Simulation summary

Within DFT-PBEsol, Fe2PdMn6 [C2/m] (+1.6% biaxial strain in the (001) plane, other dimensions held) (remark: not the ground state; doubtful) is found to have a total magnetic moment per atom of 0.2 μB per atom.
Within DFT-PBEsol, GaZnMn2 [I4/mmm, #139] is found to have a total magnetic moment per atom of 0.0 μB per atom.
MoIrCo3Ni3 [P-4m2] was studied in v2-sregTM, where its total magnetic moment per atom equals 0.6 μB per atom.
Cd3MnMg4S4Te4 [Cm, #8] (+1.5% uniaxial strain along [010]) was studied in AM05, where its total magnetic moment per atom equals 0.3 μB per atom.
Cu6Ti2HfMg3 [Cmmm, #65] was studied in DFT-PBEsol, where its total magnetic moment per atom equals 0.1 μB per atom.
Within DFT-r2SCAN, PbGd2NiO5 [Immm] is found to have a total magnetic moment per atom of 1.8 μB per atom.
NiScSb [F-43m, #216] (on the lattice of LuNiSb) was studied in DFT-PBEsol, where its total magnetic moment per atom equals 0.0 μB per atom.
WMn2Al [P4/mmm] was studied in DFT-PBEsol (remark: doubtful), where its total magnetic moment per atom equals 0.2 μB per atom.
Within DFT-PBEsol, Zn2SbV3O8 [R-3m, #166] (remark: not the ground state) is found to have a total magnetic moment per atom of 0.4 μB per atom.
Within DFT-PBEsol, Co2Mo3Fe9 [Amm2, #38] (at 5 GPa) is found to have a total magnetic moment per atom of 1.4 μB per atom.
Within DFT-r2SCAN, cubic MnCsCl3 (+3% biaxial strain in the (001) plane, other dimensions held) is found to have a total magnetic moment per atom of 0.0 μB per atom.
Pd6MnZr [P4/mmm, #123] was studied in OFR2, where its total magnetic moment per atom equals 0.5 μB per atom.
SnMn4C2As [P-6m2, #187] (on the lattice of Mn4GeC2As) was studied in DFT (LDA), where its total magnetic moment per atom equals 0.6 μB per atom.
In3LiCo4 [P4/mmm, #123] was studied in r²SCAN+rVV10, where its total magnetic moment per atom equals 0.6 μB per atom.
Within DFT-r2SCAN, VGdO4 [P4/nbm, #125] is found to have a total magnetic moment per atom of 1.2 μB per atom.
Cu3AlTi [R-3m, #166] (R-3m order with 57% unlike pairs) was studied in BEEF-vdW, where its total magnetic moment per atom equals 0.1 μB per atom.
Within DFT-r2SCAN, SrAgCoF6 [Cc] is found to have a total magnetic moment per atom of 0.4 μB per atom.
Within SOGGA, Co3Fe2Mn5 [P4/mmm, #123] is found to have a total magnetic moment per atom of 1.8 μB per atom.
Within AM05, Sn2CoAg5 [R3m, #160] is found to have a total magnetic moment per atom of 0.1 μB per atom.
NiPt2Co2 [Imm2, #44] was studied in DFT-PBEsol, where its total magnetic moment per atom equals 1.0 μB per atom.
MnY3O [P4/mbm, #127] was studied in DFT-r2SCAN, where its total magnetic moment per atom equals 0.7 μB per atom.
Within LDA (VWN), AlMn [Pm-3m, #221] is found to have a total magnetic moment per atom of 0.9 μB per atom.
Al6Fe5 [Immm, #71] (-1% biaxial strain in the (010) plane) was studied in DFT-r2SCAN, where its total magnetic moment per atom equals 0.7 μB per atom.
Within DFT-PBEsol, FeMo3 [Pm-3n, #223] (on the lattice of V3Fe) (remark: doubtful: two programs disagree under PBEsol) is found to have a total magnetic moment per atom of 0.1 μB per atom.